Simulation summary

| crystal | system | functional | result |
|---|---|---|---|
| two-atom system of uncharged Sr and Ag in free space | most stable electronic state found | scalar-relativistic r2SCAN | highest occupied orbital energy (1.3 Å apart) -2.69 eV; highest occupied orbital energy (1.4 Å apart) -2.63 eV; highest occupied orbital energy (1.5 Å apart) -2.56 eV; highest occupied orbital energy (1.6 Å apart) -2.92 eV; highest occupied orbital energy (1.8 Å apart) -2.97 eV; highest occupied orbital energy (2 Å apart) -3.02 eV |
| two-atom system of uncharged Cl and Te in free space | most stable electronic state found | scalar-relativistic r2SCAN | highest occupied orbital energy (2 Å apart) -5.00 eV; highest occupied orbital energy (2.2 Å apart) -5.38 eV |
| an isolated pair of neutral Si and Sn atoms | lowest electronic state found | scalar-relativistic r2SCAN | highest occupied orbital energy (2.2 Å apart) -5.03 eV |
| two-atom system of uncharged Be and Cd in free space | most stable electronic state found | scalar-relativistic r2SCAN | highest occupied orbital energy (2.6 Å apart) -4.69 eV |
| an isolated pair of neutral Be and Al atoms | lowest electronic state found | scalar-relativistic r2SCAN | highest occupied orbital energy (0.25 Å apart) -7.00 eV; highest occupied orbital energy (0.3 Å apart) -6.85 eV; highest occupied orbital energy (0.35 Å apart) -6.28 eV; highest occupied orbital energy (0.4 Å apart) -6.26 eV; highest occupied orbital energy (0.45 Å apart) -6.11 eV; highest occupied orbital energy (0.5 Å apart) -5.88 eV |
| an isolated pair of neutral H and I atoms | lowest electronic state found | scalar-relativistic r2SCAN | highest occupied orbital energy (1.2 Å apart) -7.22 eV; highest occupied orbital energy (1.3 Å apart) -7.18 eV |
| an isolated pair of neutral B and Xe atoms | lowest electronic state found | scalar-relativistic r2SCAN | highest occupied orbital energy (1 Å apart) -3.62 eV; highest occupied orbital energy (1.1 Å apart) -3.57 eV; highest occupied orbital energy (1.2 Å apart) -3.58 eV; highest occupied orbital energy (1.3 Å apart) -3.63 eV; highest occupied orbital energy (1.4 Å apart) -3.69 eV; highest occupied orbital energy (1.5 Å apart) -3.75 eV |
| two-atom system of uncharged C and Mn in free space | most stable electronic state found | scalar-relativistic r2SCAN | highest occupied orbital energy (0.35 Å apart) -2.89 eV; highest occupied orbital energy (0.4 Å apart) -2.88 eV; highest occupied orbital energy (0.45 Å apart) -2.88 eV; highest occupied orbital energy (0.5 Å apart) -2.91 eV; highest occupied orbital energy (0.6 Å apart) -3.02 eV; highest occupied orbital energy (0.7 Å apart) -3.28 eV |
| an isolated pair of neutral Li and Os atoms | lowest electronic state found | scalar-relativistic r2SCAN | highest occupied orbital energy (1.5 Å apart) -4.95 eV; highest occupied orbital energy (1.6 Å apart) -4.87 eV; highest occupied orbital energy (1.8 Å apart) -4.69 eV; highest occupied orbital energy (2 Å apart) -4.14 eV |
| an isolated pair of neutral V and Te atoms | lowest electronic state found | scalar-relativistic r2SCAN | highest occupied orbital energy (1.3 Å apart) -4.19 eV; highest occupied orbital energy (1.4 Å apart) -3.69 eV; highest occupied orbital energy (1.5 Å apart) -4.08 eV; highest occupied orbital energy (1.6 Å apart) -4.33 eV; highest occupied orbital energy (1.8 Å apart) -4.04 eV; highest occupied orbital energy (2 Å apart) -4.18 eV |
| two-atom system of uncharged Zr and Pd in free space | most stable electronic state found | scalar-relativistic r2SCAN | highest occupied orbital energy (0.3 Å apart) -4.64 eV; highest occupied orbital energy (0.35 Å apart) -3.71 eV; highest occupied orbital energy (0.4 Å apart) -2.43 eV; highest occupied orbital energy (0.45 Å apart) -3.80 eV; highest occupied orbital energy (0.5 Å apart) -3.88 eV; highest occupied orbital energy (0.6 Å apart) -3.22 eV |
| two-atom system of uncharged C and Na in free space | most stable electronic state found | scalar-relativistic r2SCAN | highest occupied orbital energy (1.3 Å apart) -3.16 eV; highest occupied orbital energy (1.4 Å apart) -3.48 eV; highest occupied orbital energy (1.5 Å apart) -3.59 eV; highest occupied orbital energy (1.6 Å apart) -3.75 eV; highest occupied orbital energy (1.8 Å apart) -4.02 eV; highest occupied orbital energy (2 Å apart) -3.97 eV |
| two-atom system of uncharged Se and Ag in free space | most stable electronic state found | scalar-relativistic r2SCAN | highest occupied orbital energy (1.3 Å apart) -5.68 eV; highest occupied orbital energy (1.4 Å apart) -5.55 eV; highest occupied orbital energy (1.5 Å apart) -5.47 eV; highest occupied orbital energy (1.6 Å apart) -5.41 eV; highest occupied orbital energy (1.8 Å apart) -5.34 eV; highest occupied orbital energy (2 Å apart) -5.28 eV |
| two-atom system of uncharged Mo and La in free space | most stable electronic state found | scalar-relativistic r2SCAN | highest occupied orbital energy (0.8 Å apart) -2.49 eV; highest occupied orbital energy (0.9 Å apart) -2.53 eV; highest occupied orbital energy (1 Å apart) -3.13 eV; highest occupied orbital energy (1.1 Å apart) -3.89 eV; highest occupied orbital energy (1.2 Å apart) -5.09 eV; highest occupied orbital energy (1.3 Å apart) -4.74 eV |
| an isolated pair of neutral Na and Re atoms | lowest electronic state found | scalar-relativistic r2SCAN | highest occupied orbital energy (2 Å apart) -3.15 eV; highest occupied orbital energy (2.2 Å apart) -2.87 eV; highest occupied orbital energy (2.4 Å apart) -2.63 eV; highest occupied orbital energy (2.6 Å apart) -2.45 eV |
| an isolated pair of neutral Y and Tc atoms | lowest electronic state found | scalar-relativistic r2SCAN | highest occupied orbital energy (0.3 Å apart) -1.28 eV; highest occupied orbital energy (0.35 Å apart) -2.73 eV; highest occupied orbital energy (0.4 Å apart) -1.18 eV; highest occupied orbital energy (0.45 Å apart) -3.09 eV; highest occupied orbital energy (0.5 Å apart) -3.26 eV; highest occupied orbital energy (0.6 Å apart) -3.31 eV |